DFT results

r2SCAN+rVV10 run on HgZn2O3 in Cc finished: formation enthalpy = -1.24 eV atom⁻¹
r2SCAN+rVV10 run on BiCo3 in Pmna, No. 53 (remark: the magnetic order is undecided) finished: maximum magnetic moment on an individual atom = 1.96 μB, magnetisation μ0M = 0.92 T, unsigned degree of spin polarisation at EF = 56 %, ferromagnetic stabilization energy relative to the lowest competing magnetic order = 0.0 meV per magnetic atom
DFT-r2SCAN run on C4La2NiPt2Sc in Pm, No. 6 finished: V/N = 16.3 Å3/atom
DFT-r2SCAN run on I2Sr in Fm-3m, No. 225 finished: shear modulus μ = 7 GPa, Young's modulus of elasticity = 20 GPa
DFT-r2SCAN run on NaBC2O6 in C2 finished: V/N = 11.6 Å3/atom
r2SCAN+rVV10 run on K5Te12Ti6 in C2/m, No. 12, (101) slab finished: surface energy = 0.30 J/m²
DFT-r2SCAN run on WCuSi in P4/nmm finished: V/N = 13.3 Å3/atom
r2SCAN+rVV10 run on Se7Sn3 in P-3m1, No. 164 finished: V/N = 26.6 Å3/atom
DFT-r2SCAN run on Be2CO3Sc2 in P2_1, No. 4 finished: theoretical band gap Eg = 0.52 eV
DFT-r2SCAN run on Ba4FMn2O11SbTa in Cm, No. 8 finished: maximum magnetic moment on an individual atom = 3.89 μB, magnetisation μ0M = 0.00 T, ferromagnetic stabilization energy relative to the lowest competing magnetic order = -13 meV per magnetic atom
DFT-r2SCAN run on AuBiW5 in P4mm, No. 99 finished: theoretical band gap Eg = 0.00 eV
DFT-r2SCAN run on Co7P25 in R-3 finished: formation enthalpy = -0.40 eV atom⁻¹